Calculated properties

formula & symmetry & system & functional & one-dimensional root-mean-square displacement of potassium at 298 K (MLIP) [Å] \\
\hline
CsKAu2S4 & P4/mnc & element: K & PET-MAD, harmonic, on a structure that the potential relaxed and DFT didn't & 0.187 \\